Computed values

- SiOₓ (amorphous, x = 1.75, cell formula Si40O70), reaction Si-O + HBr → Si-Br + H-O of one molecule with one Si-O bond, at one Si–O bond (1.65 Å) chosen for its low-lying transition state, where the attacked Si has 3 O and 1 Si neighbors and the leaving O has 2 Si neighbors and a bond angle of 135°: r2SCAN+rVV10 (remark: the glass is a bond-switching model; rough, as the saddle's unstable mode wasn't resolved) zero-point energy (ZPE) contribution to the transition state energy, referenced to the isolated molecule and the empty glass 0.12 eV